Calculations on NbRu2Al (P4/mmm) with PET-OMat-S (machine-learned potential) yield a formation energy of -0.55 eV/atom. With r²SCAN+D3(BJ), we obtain for a 2D form of tantalum(IV) selenide (bilayer, parallel stacking, Se over Se) a density of states within about 0.2 eV of the Fermi level of 0.549 states/eV per atom and a binding energy of the two layers of 0.311 J/m². Calculations on orthorhombic Cs₂PdSb₂ (Cmcm) with SG4 yield a volume of 38.0 Å³/atom. With rev-vdW-DF2, we obtain for AuPO2 (Pm) a volume of 15.3 Å³/atom. With HSE, we obtain for orthorhombic Ba₂Sr₂SeSTe₂ (Pmm2) (1:1 superlattice) a volume of 36.3 Å³/atom. Calculations on tetragonal MoCo₃Pt₄ (I4/mmm) with TASK (remark: doubtful) yield a magnetic moment of 0.78 μB/atom. Calculations on monoclinic Ca₂AgO₃ (C2/m) with OFR2 yield a density of states within about 0.4 eV of the Fermi level of 0.200 states/eV per atom. Calculations on orthorhombic Ta₂Zn₃Pt₃ (Pmc2₁) (2:2 superlattice) with r²SCAN yield a volume of 15.5 Å³/atom. Calculations on a 2D form of Mg₂Ga₂S₅ (bilayer, parallel stacking, S over S) with LDA yield an ionization potential of 5.62 eV. With SOGGA, we obtain for Na2SrSe2 (P-3m1) a hole mass (harmonic mean over directions) of 1.254 m_e. Calculations on Pt2Pd2SiGe (P4mm) (1 + 1 superlattice) with LDA yield a density of states within about 0.4 eV of the Fermi level of 0.208 states/eV per atom. Calculations on tetragonal bismuth antimonate (I4₁/a) with HSE yield a calculated band gap of 3.72 eV.